First-principles data

Within r2SCAN, a Ga atom (bonded to 5 O; 3.17 Å from the defect) at an O vacancy holding one H (charge +1; as H on metal; the missing O was bonded to 3 In and 1 Zn; nearest metals In at 2.1 Å, In at 2.1 Å, In at 2.5 Å, Zn at 2.7 Å and Ga at 3.1 Å) in a-InGaZnO$_{4}$ (cooling rate 3 K/ps) (remark: not checked against measurements; a learned potential made the glass; without the cell's charged background, about 0.2 eV higher per unit of positive charge; with the core hole its sign may differ) is found to have an initial-state Ga 1s core-level binding energy shift relative to the Ga average in the defect-free film of 0.07 eV and a defect-induced initial-state shift in the Ga 1s binding energy of the same atom of 0.09 eV.